First-principles data

1. manganese rhodium antimonide MnRhSb6 (C2/m, monoclinic), (10-1) surface: DFT (r2SCAN) surface energy σ 0.7 J/m^2
2. magnesium titanium nitride Mg4TiN4 (Cmcm, orthorhombic), (110) surface: DFT (r2SCAN) surface energy σ 1.4 J/m^2
3. Ba6Y2Fe4O15 (P2/c): r2SCAN+U (remark: without scattering by spins) directionally averaged isotopically pure lattice thermal conductivity κ_lat at room temperature from the Boltzmann transport equation with r²SCAN+U 1.43 W/mK
4. silver beryllium tin telluride Ag2BeSnTe4 (I-4, tetragonal): DFT (r2SCAN) B0 46 GPa
5. Gd2Fe17C3 (R-3m): DFT (r2SCAN) B0 151 GPa
6. ordered In0.5Al0.5Sb(110) surface (I-42d, tetragonal): DFT (r2SCAN) ionization potential 4.9 eV
7. Ta5W3 (P4/mmm): r2SCAN+rVV10, for the best-conducting or the mean polarisation (remark: above a zero of ε1 at 1.70 eV that is too damped to count) Epl of the lowest plasmon mode (best-conducting or average polarization) 23.66 eV
8. hafnium aluminum silicide Hf4AlSi (I422, tetragonal), (332) surface: r2SCAN+rVV10 surface energy σ 2.4 J/m^2
9. Mg3(BO3)2 (Pnnm): hybrid DFT (HSE06) calculated band gap 7.3 eV
10. calcium germanide Ca5Ge3 (I4/mcm, tetragonal): DFT (r2SCAN) B0 41 GPa
11. zirconium tin oxide ZrSnO4 (P2/c, monoclinic), temperature: 300: Boltzmann equation in r2SCAN isotropic average of the lattice thermal conductivity tensor at room temperature (Boltzmann transport, r2SCAN meta-GGA) 12.47 W/mK, r2SCAN BTE phonon thermal conductivity κph in the direction of poorest heat conduction at room temperature 10.37 W/mK, max/min LTC anisotropy at room temperature (DFT-r2SCAN + BTE) 1.35, mean fractional phonon linewidth ⟨Γ/ω⟩ at room temperature from r²SCAN 1.3 %, r2SCAN BTE coherent share of κ_lat at room temperature 3.06 %
12. uranium silicide USi3 (Pm-3m, cubic): DFT (r2SCAN) ρ 8.20 g cm⁻³, E_hull (compound itself excluded from the hull) 13 meV/atom, N(EF) 0.46 per eV per atom [measured: density = 8.15 g/cm³ (L12 type, X-ray)]
13. ZrSiO4 (I41/amd, tetragonal): hybrid DFT (HSE06) total magnetic moment per atom 0.0 Bohr magnetons per atom
14. omega-Al7Cu2Ru(113) surface: DFT (r2SCAN) surface energy σ 1.5 J/m^2
15. NbTi8AlCa10Si10O50 (P-1, triclinic): r2SCAN+rVV10 cell volume per atom 11 A^3/atom
16. RhSbSe (P213, cubic): r2SCAN+D4 ΔHf -0.7 eV/atom